formula & system & method & remark & Si 2p binding energy shift with respect to the average in the interior of defect-free silicon [eV] & initial-state component of the Si 2p binding-energy shift, referenced to the average peak position inside the pristine silicon [eV] & final-state relaxation part of the Si 2p chemical shift vs. the average line inside defect-free silicon [eV] \\
\hline
SiO2 on Si(001) & Si atom (bonded to 3 O at 1.61 to 1.62 Å and 1 B at 2.09 Å; bonded to the added B; 0.3 Å into the Si from the interface) at a Si dangling bond (backed by three Si, a model of the Pb1 centre) with B in place of the Si (charge 0; 1.1 Å into the Si from the interface) in a stack & PBEsol ΔSCF on HSE06 geometries & atoms' shifts narrowly missed their lab check; one small model of the interface; the frozen core made Si's shifts 12% too large in test molecules & 1.91 & 0.73 & 1.18 \\